Simulation summary

We ran r2SCAN on tetragonal Mn5FeOsIr3 in I41md, tetragonal and found that its ΔE_f is -0.3 eV/atom.